{"formula": "unsupported (011) nanosheet comprising 8 cationic layers of orthorhombic Pca21-HfO₂", "case": "polar axis [001], replacements of 3 O by 2 N, 1 per side per 37 Å² cell", "xc": "one-shot HSE06 on r²SCAN+rVV10 orbitals and geometries", "remark": "this method missed its lab check; the k-mesh can miss a band edge", "IP (bulk VBM, P⁺ surface) [eV]": 7.25}
{"formula": "a free-standing (211) film of 5 cation layers cut from antipolar orthorhombic (Pbca) Hf0.5Zr0.5O2", "case": "indexed on a 10.0 × 5.2 × 5.1 Å cell, Hf and Zr in alternate planes, in-plane lattice relaxed, with areas as cut, bare", "xc": "r²SCAN+rVV10", "remark": "the same calculation in HSE06 missed its lab check; the k-mesh can miss a band edge", "ionisation energy I from bulk Ev at the face with higher E_vac [eV]": 7.53, "IE from the bulk valence band edge (lower-E_vac face) [eV]": 7.47}
{"formula": "T-phase (P42/nmc) Hf₀.₅Zr₀.₅O₂ (101) film with 6 layers of metal ions and vacuum on both sides", "case": "indexed on a 3.6 × 3.6 × 5.2 Å cell, Hf and Zr in alternate planes, 1×2 cell, bare, doped with 2 Y for Hf and 1 O vacancy per 90 Å² cell, dopants in the outermost cation layer at the face with the lower vacuum level before doping", "xc": "one-shot HSE06 on r²SCAN+rVV10 orbitals and geometries", "remark": "not checked against measurements; the doped film is only metastable; the k-mesh can miss a band edge", "vacuum level minus VBM at the face whose vacuum level was higher before doping [eV]": 8.04, "E_vac − E_VBM at the face with the lower vacuum level before doping [eV]": 7.62, "EA, face with the higher undoped vacuum level [eV]": 2.21, "EA on the side with the lower vacuum level before dopant incorporation [eV]": 1.79, "theoretical electronic band gap (counting any surface states) [eV]": 5.8}
{"formula": "unsupported (100) thin film of fluorite-structured CeO₂ (Fm-3m) with 6 cation layers", "case": "ε∥ = -2% (biaxial), no surface passivation", "xc": "r²SCAN+rVV10", "remark": "not checked against measurements; the k-mesh can miss a band edge", "E_vac − E_VBM averaged over both surfaces [eV]": 7.37, "Eea averaged over the two sides [eV]": 5.37, "theoretical electronic band gap (counting any surface states) [eV]": 2.0}
{"formula": "unsupported (001) nanosheet comprising 6 cationic layers of orthorhombic Pca21-ZrO₂", "case": "P along c, 1×2 supercell, 2 × (OH⁻ on the P+ face, H⁺ on the P− face), 1 Nb_Zr and 1 N_O per 53 Å² cell, dopants in the central layers", "xc": "r²SCAN+rVV10", "remark": "not checked against measurements; sensitive to the arrangement of H; the k-mesh can miss a band edge", "ionization potential E_vac − E_VBM at the positively polarized surface [eV]": 6.44, "IP (P⁻ surface) [eV]": 5.54, "χ (P⁺ surface) [eV]": 2.96, "electron affinity (EA) on the face with negative polarisation charge [eV]": 2.06, "theoretical electronic band gap (counting any surface states) [eV]": 3.5}
{"formula": "unsupported (111) nanosheet comprising 6 cationic layers of orthorhombic Pca21-Hf₀.₅Zr₀.₅O₂", "case": "polar axis c, Hf and Zr in alternate planes, with 1 × (OH⁻ added on the positive face and H⁺ added on the negative face), doped with 1 Sr for Hf and 1 O vacancy per 45 Å² cell, dopants in the outermost cation layer at the polarization's positive face", "xc": "r²SCAN+rVV10", "remark": "not checked against measurements; includes a lasting rearrangement of the host; sensitive to the arrangement of H; the k-mesh can miss a band edge", "ionization potential E_vac − E_VBM at the positively polarized surface [eV]": 5.98, "IP (P⁻ surface) [eV]": 6.29, "χ (P⁺ surface) [eV]": 1.58, "electron affinity (EA) on the face with negative polarisation charge [eV]": 1.89, "theoretical electronic band gap (counting any surface states) [eV]": 4.4}
{"formula": "unsupported (100) nanosheet comprising 6 cationic layers of orthorhombic Pca21-Hf₀.₅Zr₀.₅O₂", "case": "polar axis c, Hf and Zr in alternate planes, 1×2 cell, bare, doped with 1 La for Hf and 1 F for O per 51 Å² cell, dopants in the outermost cation layer at the face with the lower vacuum level before doping", "xc": "one-shot HSE06 on r²SCAN+rVV10 orbitals and geometries", "remark": "not checked against measurements; the doped film is only metastable; the k-mesh can miss a band edge", "vacuum level minus VBM at the face whose vacuum level was higher before doping [eV]": 8.36, "E_vac − E_VBM at the face with the lower vacuum level before doping [eV]": 7.28, "EA, face with the higher undoped vacuum level [eV]": 2.98, "EA on the side with the lower vacuum level before dopant incorporation [eV]": 1.90, "theoretical electronic band gap (counting any surface states) [eV]": 5.4}
{"formula": "slab model of the monoclinic ZrO₂ (-111) surface (P21/c, free-standing, 6 cation layers)", "case": "with 2 H2O taken up on each face, doped with 1 Ti for Zr per 44 Å² cell, dopants in the outermost cation layer", "xc": "r²SCAN+rVV10", "remark": "not checked against measurements; sensitive to the arrangement of H; the k-mesh can miss a band edge", "dopant-side surface ionization potential [eV]": 6.37, "ionization energy at the surface far from the dopants [eV]": 6.62, "electron affinity of the surface near the dopants [eV]": 2.71, "E_vac − E_CBM at the far surface [eV]": 2.96, "theoretical electronic band gap (counting any surface states) [eV]": 3.7}
{"formula": "unsupported (100) nanosheet comprising 6 cationic layers of orthorhombic Pca21-HfO₂", "case": "Ps ∥ c, clean 1×2 surface supercell, 2 Dy_Hf and 1 V_O per 51 Å² cell, placed in the central layers", "xc": "one-shot HSE06 on r²SCAN+rVV10 orbitals and geometries", "remark": "not checked against measurements; the doped film is only metastable; the k-mesh can miss a band edge; 4f levels left out", "ionisation potential referenced to the higher of the two faces' vacuum levels [eV]": 8.44, "ionisation energy on the lower-vacuum-level side [eV]": 8.03, "electron affinity referenced to the higher of the slab's two vacuum levels [eV]": 3.36, "EEA on the low-vacuum-level side of the slab [eV]": 2.94, "theoretical electronic band gap (counting any surface states) [eV]": 5.1}
{"formula": "a free-standing (001) film of 6 cation layers cut from polar orthorhombic (Pca21) ZrO2", "case": "polar axis c, 1×2 cell, with 2 × (OH⁻ added on the positive face and H⁺ added on the negative face), doped with 2 Nd for Zr and 1 O vacancy per 53 Å² cell, dopants in the outermost cation layer at the polarization's positive face", "xc": "one-shot HSE06 on r²SCAN+rVV10 orbitals and geometries", "remark": "not checked against measurements; includes a lasting rearrangement of the host; sensitive to the arrangement of H; the k-mesh can miss a band edge; 4f levels left out", "ionization potential E_vac − E_VBM at the positively polarized surface [eV]": 6.91, "IP (P⁻ surface) [eV]": 6.28, "χ (P⁺ surface) [eV]": 1.94, "electron affinity (EA) on the face with negative polarisation charge [eV]": 1.31, "theoretical electronic band gap (counting any surface states) [eV]": 5.0}
{"formula": "freestanding (110)-oriented rutile GeO₂ (P42/mnm) film 6 cation layers thick", "case": "2×1 lateral cell, bare surfaces", "xc": "r²SCAN+rVV10", "remark": "the same calculation in HSE06 missed its lab check; the k-mesh can miss a band edge", "ionisation energy from the bulk band edge (mean of both faces) [eV]": 8.49}